Computed values

Formula  Case  Functional  Remark  Result
ruthenium (0001) substrate carrying an adsorbed layer of atomic aluminum  1.02 nm² cell  RPBE//rev-vdW-DF2  not checked against measurements  mean formation energy per adsorbate (1.0 per nm², against Al(s)) -0.51 eV; mean formation energy per adsorbate (9.8 per nm², against Al(s)) -0.96 eV; mean formation energy per adsorbate (11.8 per nm², against Al(s)) -0.96 eV; mean formation energy per adsorbate (13.8 per nm², against Al(s)) -0.92 eV; mean formation energy per adsorbate (15.7 per nm², against Al(s)) -0.84 eV
adlayer of atomic Si on Si-terminated C49-TiSi2(021) (axes a < c < b)  1.36 nm² cell  optB88-vdW//rev-vdW-DF2  not checked against measurements; lies above a mixture of thinner and denser layers in rev-vdW-DF2  mean formation energy per adsorbate (5.9 per nm², against SiH4(g) and H2(g)) -0.18 eV; mean formation energy per adsorbate (7.4 per nm², against SiH4(g) and H2(g)) -0.14 eV; mean formation energy per adsorbate (9.6 per nm², against SiH4(g) and H2(g)) -0.10 eV; mean formation energy per adsorbate (11.1 per nm², against SiH4(g) and H2(g)) -0.08 eV
an adlayer of SiH on Si-terminated tetragonal WSi2(112)  1.24 nm² cell  optB88-vdW//rev-vdW-DF2  not checked against measurements; the surface itself rearranges  mean formation energy per adsorbate (2.4 per nm², against SiH4(g) and H2(g)) -0.26 eV; mean formation energy per adsorbate (4.8 per nm², against SiH4(g) and H2(g)) -0.26 eV; mean formation energy per adsorbate (10.5 per nm², against SiH4(g) and H2(g)) -0.17 eV; mean formation energy per adsorbate (12.1 per nm², against SiH4(g) and H2(g)) -0.13 eV
an adlayer of atomic I on Ni/Si-terminated NiSi(010) (axes b < a < c)  1.16 nm² cell  optB88-vdW//rev-vdW-DF2  not checked against measurements  mean formation energy per adsorbate (0.9 per nm², against I2(g)) -1.56 eV; mean formation energy per adsorbate (1.7 per nm², against I2(g)) -1.56 eV; mean formation energy per adsorbate (2.6 per nm², against I2(g)) -1.58 eV; mean formation energy per adsorbate (3.5 per nm², against I2(g)) -1.57 eV; mean formation energy per adsorbate (4.3 per nm², against I2(g)) -1.57 eV; mean formation energy per adsorbate (5.2 per nm², against I2(g)) -1.54 eV